First-principles data

Compound & System & Functional & Remark & Result \\
\hline
amorphous In-Ga-Zn-O (In:Ga:Zn = 1:3:6) & Zn atom (neighbours O at 2.00, 2.01 and 2.03 Å; nearest metal Zn at 2.83 Å; 2.19 Å from the defect) at an O vacancy holding one H (charge 0; as H on metal; the missing O was bonded to 1 Ga and 3 Zn; nearest metals Zn at 1.8 Å, Ga at 1.9 Å, Zn at 2.2 Å, Zn at 2.7 Å and Zn at 3.5 Å) & HSE06 on r2SCAN geometries & not checked against measurements; a learned potential made the glass; it may ionize in a larger cell; the isotropic part lacks core polarization; this form is never the stable one in HSE06 & isotropic part of the ⁶⁷Zn hyperfine interaction 143 MHz; principal value of A(⁶⁷Zn) with the smallest magnitude 137 MHz; principal value of A(⁶⁷Zn) with the second-largest magnitude 138 MHz; largest-magnitude principal value of the ⁶⁷Zn hyperfine tensor 152 MHz \\
the product complex of the gas-phase ligand exchange MoO2Br2 + AlH(CH3)2 → MoH(O)2Br + Al(CH3)2Br & singlet & PBE0-D3(BJ)//ωB97X-D3(BJ) & not checked against measurements & enthalpy at 298 K with respect to the infinitely separated reactants -158.8 kJ/mol \\
an extra Al atom in amorphous MgSiO3 & mean over cells' lowest sites & r2SCAN+rVV10 on r2SCAN geometries & not checked against measurements; a learned potential made the glass; charge or spin leaves the guest in some cells & (+/0) level relative to the valence band maximum 3.98 eV \\
fifth transition state in the aqueous cleavage of the Si-N bond of SiF3-N(SiH3)2 (a cluster model of silicon nitride) by water (helped by H2PO4⁻) & 3 further explicit waters, etchant at 1 mol/L, associative path; at this point: Si-N breaks and H transfer & B3LYP-D4/C-PCM & - & Si-N bond distance (bond to the leaving group) 2.349 Å; modulus of the imaginary frequency ωi 173 1/cm \\
the gas-phase reaction PbH2 → Pb + H2 & - & CCSD(T)//PBE0-D3(BJ) & not checked against measurements; spin-orbit coupling is treated only roughly & molar enthalpy of reaction, Δ_rH_m, at 298 K -46.4 kJ/mol \\
clean Mo(110) surface after uptake of 3.6 Br atoms/nm² & reaction 1/2 Br2(g) → Br(surface), 0.84 nm² slab cell & RPBE//r2SCAN+rVV10 & r2SCAN+rVV10 missed its lab check & mean reaction energy between zero coverage and this coverage -2.35 eV; mean differential reaction energy over the coverage step from 1.2 per nm² to this coverage -2.36 eV \\
an isolated pair of neutral Rh and Ba atoms & lowest electronic state found, the interaction energy over the bare nuclei's repulsion & scalar-relativistic r2SCAN & not checked against measurements & ratio of the interatomic potential to the unscreened nuclear Coulomb repulsion at 1.4 Å 0.00139; ratio of the interatomic potential to the unscreened nuclear Coulomb repulsion at 1.5 Å 0.000846; ratio of the interatomic potential to the unscreened nuclear Coulomb repulsion at 1.6 Å 0.000465; ratio of the interatomic potential to the unscreened nuclear Coulomb repulsion at 1.8 Å 2.16e-05; ratio of the interatomic potential to the unscreened nuclear Coulomb repulsion at 2 Å -0.000168; ratio of the interatomic potential to the unscreened nuclear Coulomb repulsion at 2.2 Å -0.000228 \\
Σ5 [001](310) symmetric tilt grain boundary in fcc Al & - & GGA-PBEsol & the same calculation in r2SCAN missed its lab check & GBE (grain boundary energy) 0.532 J/m^2 \\